{"compound": "O4Sr5", "space_group": "P-3m1", "method": "r²SCAN", "magnetic moment per atom [Bohr magnetons per atom]": 0.00}
{"compound": "BiPtAlSe4", "space_group": "Pm", "method": "r2SCAN+rVV10", "magnetic moment per atom [Bohr magnetons per atom]": 0.00}
{"compound": "As6Mn7Mo", "space_group": "Cm", "method": "r2SCAN+rVV10", "magnetic moment per atom [Bohr magnetons per atom]": 0.77}
{"compound": "Mg4Na", "space_group": "Pbcm", "method": "r²SCAN", "magnetic moment per atom [Bohr magnetons per atom]": 0.00}
{"compound": "AlBBeN2O", "space_group": "R3m", "method": "r²SCAN", "magnetic moment per atom [Bohr magnetons per atom]": 0.00}
{"compound": "magnesium tellurite", "space_group": "Pbca", "method": "r2SCAN+rVV10", "magnetic moment per atom [Bohr magnetons per atom]": 0.00}
{"compound": "strontium oxide", "space_group": "I-43d", "method": "r²SCAN", "magnetic moment per atom [Bohr magnetons per atom]": 0.00}
{"compound": "LiNi2Ga3O7", "space_group": "C2/m", "method": "r2SCAN+U", "magnetic moment per atom [Bohr magnetons per atom]": 0.00}
{"compound": "GeIn2NiO6", "space_group": "R3", "method": "r2SCAN+U", "magnetic moment per atom [Bohr magnetons per atom]": 0.00}
{"compound": "Be3F12O16SeTe8", "space_group": "Pm", "method": "vdW-DF-cx", "magnetic moment per atom [Bohr magnetons per atom]": 0.00}
{"compound": "NiAs-type magnesium sulfide", "method": "r²SCAN", "magnetic moment per atom [Bohr magnetons per atom]": 0.00}
{"compound": "Mn2WO6", "space_group": "P321", "method": "r2SCAN+U", "remark": "the magnetic order is undecided", "magnetic moment per atom [Bohr magnetons per atom]": 0.89}
{"compound": "CoFe3Sb4", "space_group": "P-3m1", "method": "r²SCAN", "magnetic moment per atom [Bohr magnetons per atom]": 0.00}
{"compound": "rhenium dinitride", "space_group": "C2/m", "method": "r²SCAN", "magnetic moment per atom [Bohr magnetons per atom]": 0.00}
{"compound": "Eu2Se5Y2", "space_group": "Pbam", "method": "r²SCAN", "remark": "the magnetic order is undecided", "magnetic moment per atom [Bohr magnetons per atom]": 1.55}
{"compound": "F4PtTi", "space_group": "P-1", "method": "r2SCAN+U", "remark": "the magnetic order is undecided", "magnetic moment per atom [Bohr magnetons per atom]": 0.01}
{"compound": "MnAu6Zn", "space_group": "I4mm", "method": "r²SCAN", "magnetic moment per atom [Bohr magnetons per atom]": 0.00}
{"compound": "F2NReSeY", "space_group": "P1", "method": "r2SCAN+rVV10", "magnetic moment per atom [Bohr magnetons per atom]": 0.00}
{"compound": "Ni4SiSr", "space_group": "Cccm", "method": "r²SCAN", "magnetic moment per atom [Bohr magnetons per atom]": 0.00}
{"compound": "Be3Mo2N6W", "space_group": "P3m1", "method": "r²SCAN", "magnetic moment per atom [Bohr magnetons per atom]": 0.00}
{"compound": "Al2LiNiO4", "space_group": "C2/m", "method": "r2SCAN+U", "magnetic moment per atom [Bohr magnetons per atom]": 0.00}
{"compound": "Ge2Mg2Te3", "space_group": "R-3m", "method": "optB86b-vdW", "magnetic moment per atom [Bohr magnetons per atom]": 0.00}
{"compound": "Ni3SnO5", "space_group": "P3", "method": "r2SCAN+U+rVV10", "magnetic moment per atom [Bohr magnetons per atom]": 0.00}
{"compound": "Br9Rb3Sb2", "space_group": "P-3m1", "method": "HSEsol", "magnetic moment per atom [Bohr magnetons per atom]": 0.00}